DFT results

bare W(110) surface, full inhibitor layer of trichloro(propyl)silane (bound by Si(nPr)Cl3 → SiC3H7* + 3 Cl*), 1.48 nm² cell, 1.3 molecules per nm² / RPBE//r²SCAN+rVV10 (remark: r2SCAN+rVV10 missed its lab check on layers' densities and losses) / mean reaction energy per molecule: -2.90 eV / reaction energy of putting back the most weakly held molecule: -2.88 eV
amorphous Al₂O₃ surface with an OH density of 7.2 nm⁻², full inhibitor layer of butylamine (bound by BuNH2 + OH* → C4H10N* + H2O), 1.11 nm² cell, 3.6 molecules per nm² / HSE06-D3(BJ)//r²SCAN+rVV10 (remark: r2SCAN+rVV10 missed its lab check on layers' densities and losses; one patch of a glass that a learned potential made; some protons have moved; the full layer is unfavourable at 200 °C and 100 Pa; the slab has a lower form) / mean reaction energy per molecule: -0.06 eV / reaction energy of putting back the most weakly held molecule: 0.19 eV
amorphous WO3 with 4.1 OH per nm² (a model of tungsten's native oxide), full inhibitor layer of pyridine (bound by pyridine + H* → C5H6N*), 1.46 nm² cell, 1.4 molecules per nm² / HSE06-D3(BJ)//r²SCAN+rVV10 (remark: r2SCAN+rVV10 missed its lab check on layers' densities and losses; one more molecule would fit; one patch of a glass that a learned potential made; this layer may not form) / mean reaction energy per molecule: -1.20 eV / reaction energy of putting back the most weakly held molecule: -0.88 eV
bare Ru(0001), full inhibitor layer of 1-hexene (bound by BuCHCH2 → C6H11* + ½ H2), 1.57 nm² cell, 4.4 molecules per nm² / rev-vdW-DF2//r²SCAN+rVV10 (remark: r2SCAN+rVV10 missed its lab check on layers' densities and losses; the full layer's count is a toss-up) / mean reaction energy per molecule: -1.29 eV / reaction energy of putting back the most weakly held molecule: -1.17 eV